DFT results

crystal & case & functional & remark & ¹⁷O quadrupolar coupling constant C_Q [MHz] \\
\hline
low-density amorphous InGaZnO$_4$ (5.53 g/cm³) & O atom (bonded to 3 Ga; 2.17 Å from the defect) at an O vacancy (charge +2; the missing O was bonded to 1 In, 1 Ga and 1 Zn; nearest metals Ga at 2.0 Å, Zn at 2.1 Å, In at 2.3 Å, Ga at 2.6 Å and Ga at 3.3 Å) & HSE06 on r2SCAN geometries & such values missed their lab check; a learned potential made the glass; includes a lasting rearrangement of the glass & 6.25 \\